[LAK on r²SCAN geometries] a-InGaZnO4 obtained at a quenching rate of 270 K ps⁻¹, O atom (bonded to 1 In and 3 Zn at 1.93 to 2.09 Å), pristine, quenched model 7 (remark: such values missed their lab check; a learned potential made the glass): oxygen-17 quadrupolar coupling C_Q = 2.56 MHz
[HSE06-D3(BJ)//r²SCAN+rVV10] methylated a-SiO2 (SiOCH model) with 2.8 Si-CH3 and 1.4 OH per nm², reaction O-H* + Ru(C6H6)(chd) → O-Ru(chd)(C6H6·H)* (Ru(C6H6)(chd) = (benzene)(1,3-cyclohexadiene)ruthenium), 1.45 nm² surface unit cell (remark: r2SCAN+rVV10 missed its lab check on barriers; a higher saddle may lie on the way; a lower path may exist; one patch of a glass that a learned potential made; the slab may have a lower form): reaction barrier from the adsorbed state = 1.75 eV, apparent activation energy relative to the separated reactants = 0.85 eV
[ωB97M-V//r²SCAN+rVV10] hydroxylated monoclinic HfO2(-111) (2.3 terminal OH and 2.3 bridging OH per nm²) with adsorbed TiF4, molecularly adsorbed at 0.76 per nm² (remark: not checked against measurements; distant slab atoms move, so it may depend on the cell's size): E_ad (negative values indicate attraction to the surface) = -2.96 eV
[RPBE] Ru/Cu(100), single adatom at a close-packed step (remark: the same calculation in r2SCAN+rVV10 missed its lab check on barriers; the adatom is metastable, as it's lower once it enters or rearranges the surface): diffusion barrier for hops on the terrace above the step = 0.782 eV, E_a for hopping along the step foot = 0.396 eV, activation energy for hopping down over the step edge, starting at the upper edge = 1.225 eV, Ehrlich–Schwoebel barrier for hopping (step-descent saddle energy minus terrace saddle energy) = 0.485 eV, step-edge exchange barrier for downward transport, referenced to the adatom at the upper edge = 0.346 eV, Ehrlich-Schwoebel (ES) barrier, exchange mechanism, as descent saddle minus terrace saddle = -0.394 eV
[rev-vdW-DF2] the reaction Ru(EtCp)2* → Ru(EtCp)* + (EtCp)* on Ru(0001) precovered with 10.1 H per nm², 1.59 nm² cell (remark: this method missed its lab check on clean surfaces' barriers; the search may have missed a lower arrangement of the layer; DFT didn't follow the whole path): forward activation barrier from the adsorbed reactant = 1.49 eV
[r²SCAN+rVV10] single Ni atom on freestanding monolayer h-BN with a tetravacancy (one B and its three nearest neighbours missing), adsorption configuration, supercell of 68 atoms excluding the adatom: energy of the highest occupied state referenced to the atom-side vacuum level = -4.15 eV, LUMO energy relative to the vacuum level on the atom's side = -2.17 eV
[HSE06-D3(BJ)//r²SCAN+rVV10] Si(100)-(2×1) with two H per dimer, one on each dimer atom, reaction Si-H* + MoCl5 → Si-Cl* + MoHCl4 at a full inhibitor layer of butylphosphonic acid (bound by BuPO3H2 + H* → PC4H10O3* + H2; 5.1 per nm²), less one molecule per cell,, 1.18 nm² surface unit cell (remark: not checked against measurements; a structure isn't fully relaxed; from a constrained structure, not a true saddle; its electronic state is in doubt): reaction barrier from the adsorbed state = 1.99 eV
[r²SCAN+rVV10//rev-vdW-DF2] the reaction O3* → O2* + O* on Ir(111) (remark: not checked against measurements): ΔE_rxn (species adsorbed separately) = -2.34 eV